crystal & case & theory & remark & principal ¹³⁹La hyperfine value (smallest in size) [MHz] & principal ¹³⁹La hyperfine value (middle in size) [MHz] & principal ¹³⁹La hyperfine value (largest in size) [MHz] \\
\hline
hexagonal lanthanum sesquioxide & defect pair of an aluminum-for-lanthanum substitution and an oxygen interstitial, charge +1, spin 1/2, about C1 symmetry, nucleus: La with 7 O at 2.34 to 2.82 Å, 5.02 Å from the atom with the most spin & hybrid DFT (HSE06) & the isotropic part lacks core polarization & 8.26 & 8.34 & 13.2 \\